Task: estimate the r2SCAN result for Li substituting for Zn in BaMgZn2Ga2 [P-3m1] (1 in 18).
Answer: ΔE_sub 0.14 eV

Task: estimate the HSE06+D3(BJ) result for Bi substituting for S (site 4 of 4) in Hf2SnS4Se2 [P3m1] (1 in 16).
Answer: ΔE_sub 3.76 eV

Q: What does rev-vdW-DF2 give for a substitutional cadmium impurity at the gallium site in orthorhombic Sr5Au2Ga [Fmmm] (1 in 4) (remark: doubtful: it includes the strain energy of another functional's geometry)?
A: The ΔE_sub is 0.08 eV.

Q: What does BLYP give for Ru substituting for Cd in rock-salt CdS [Fm-3m] (1 in 27) (remark: doubtful: it includes the strain energy of another functional's geometry)?
A: The ΔE_sub is 1.06 eV.

Q: What does HSE06 give for a substitutional sulfur impurity at the oxygen site in rhombohedral SrB2MnO6 [R-3] (1 in 24)?
A: The ΔE_sub is 3.81 eV.

Q: What does HSE06 give for a substitutional lead impurity at the indium site in orthorhombic AgInHfS4 [Imma] (1 in 4)?
A: The ΔE_sub is 1.41 eV.

Q: What does r2SCAN give for a substitutional manganese impurity at the titanium site in tetragonal TiPd6In [P4/mmm] (1 in 4)?
A: The ΔE_sub is 1.56 eV.

Task: estimate the PET-MAD-S 1.6+D3(BJ) (machine-learned potential) result for a substitutional lead impurity at the copper site in orthorhombic CuInSSe [I2_12_12_1] (1 in 8).
Answer: ΔE_sub 1.16 eV

Q: What does r2SCAN give for Ag substituting for In in Pd7In [Fm-3m] (1 in 4)?
A: The ΔE_sub is 1.84 eV.

Q: What does r2SCAN+D3(BJ)-ATM give for P substituting for Se (site 2 of 2) in ZrSe2 [P63/mmc] (1 in 24)?
A: The ΔE_sub is 1.57 eV.

Task: estimate the PBEsol result for a substitutional carbon impurity at the silicon site in hexagonal tungsten disilicide (1 in 18).
Answer: ΔE_sub 3.81 eV

Q: What does r2SCAN+D3(BJ)-ATM give for Bi substituting for Se in a sheet of Sn2S3Se (1 in 6)?
A: The ΔE_sub is 2.19 eV.

Q: What does PBEsol give for a substitutional nitrogen impurity at the oxygen site (site 6 of 6) in monoclinic SrO6Br2 [Cc] (1 in 24)?
A: The ΔE_sub is 4.54 eV.

Task: estimate the vdW-DF-C09 result for a substitutional hafnium impurity at the antimony site in rhombohedral SnSb2Te4 [R-3m] (1 in 8) (remark: doubtful: it includes the strain energy of another functional's geometry).
Answer: ΔE_sub -1.11 eV

Q: What does PBEsol give for a substitutional molybdenum impurity at the hafnium site in tetragonal HfRhNiZn [I-4m2] (1 in 8)?
A: The ΔE_sub is 1.93 eV.

Task: estimate the PBEsol result for a substitutional rhenium impurity at the silicon site in ThSi2-type yttrium disilicide (1 in 20).
Answer: ΔE_sub 0.39 eV

Task: estimate the r2SCAN-L result for a substitutional antimony impurity at the aluminum site in Ti2AlC MAX phase (1 in 8) (remark: doubtful: it includes the strain energy of another functional's geometry).
Answer: ΔE_sub -0.37 eV

Q: What does r2SCAN+D3(BJ) give for a substitutional lanthanum impurity at the yttrium site in delafossite YCuO2 [R-3m] (1 in 7)?
A: The ΔE_sub is 0.64 eV.

Task: estimate the r2SCAN result for a substitutional indium impurity at the scandium site in trigonal Sc2Zr3N4 [P-3m1] (1 in 8).
Answer: ΔE_sub 5.63 eV

Q: What does optB88-vdW give for a substitutional tellurium impurity at the gallium site in rhombohedral gallium(II) sulfide [R-3m] (1 in 14) (remark: doubtful: it includes the strain energy of another functional's geometry)?
A: The ΔE_sub is 3.60 eV.

Task: estimate the r2SCAN result for a substitutional aluminum impurity at the silicon site (site 1 of 4) in monoclinic HfW2TiSi4 [Pm] (1 in 16).
Answer: ΔE_sub 0.60 eV

Task: estimate the PBEsol result for Sn substituting for Cu in Cu2SiS3 [Cmc21] (1 in 12).
Answer: ΔE_sub 2.26 eV

Q: What does HSE06 give for a substitutional chromium impurity at the silicon site in orthorhombic MgCu2SiS4 [Pmn2_1] (1 in 4) (remark: doubtful: it includes the strain energy of another functional's geometry)?
A: The ΔE_sub is 1.23 eV.

Task: estimate the r2SCAN result for a substitutional sulfur impurity at the selenium site (next to 1 Mo and 2 Ti) in a sheet of Ti2ZrMoSe8 (1 in 16).
Answer: ΔE_sub -0.31 eV

Q: What does r2SCAN give for a substitutional indium impurity at the thallium site in rhombohedral KTlO2 [R-3m] (1 in 13)?
A: The ΔE_sub is -2.49 eV.

Task: estimate the r2SCAN+SOC result for a substitutional selenium impurity at the tellurium site (site 1 of 2) in rhombohedral Y8GaTe4S3 [R-3m] (1 in 8) (remark: doubtful: it includes the strain energy of another functional's geometry).
Answer: ΔE_sub -0.82 eV

Task: estimate the BLYP result for a substitutional silicon impurity at the gallium site in hexagonal Au2Ga2Sn [P6_3/mmc] (1 in 12) (remark: doubtful: it includes the strain energy of another functional's geometry).
Answer: ΔE_sub 0.56 eV

Task: estimate the HSE06 result for Ba substituting for Ca in CaTl2O4 [Cmcm] (1 in 6).
Answer: ΔE_sub 0.88 eV

Task: estimate the HSE06 result for B substituting for C (next to 3 Ti and 3 V) in Ti4VAl2C3 [R-3m] (1 in 12).
Answer: ΔE_sub 0.95 eV

Q: What does PET-MAD-S 1.6 (machine-learned potential) give for Nb substituting for Ti in TiTaGe [P31m] (1 in 9)?
A: The ΔE_sub is 0.59 eV.

Q: What does BEEF-vdW give for a substitutional arsenic impurity at the silicon site (site 6 of 6) in rhombohedral SnGe3Si6 [R3m] (1 in 42) (remark: doubtful: it includes the strain energy of another functional's geometry)?
A: The ΔE_sub is 0.65 eV.

Q: What does MACE-MPA-0 (machine-learned potential) give for Cd substituting for Mg (site 2 of 2) in Mg2ZrFeRh4 [P4/mmm] (1 in 8)?
A: The ΔE_sub is 0.71 eV.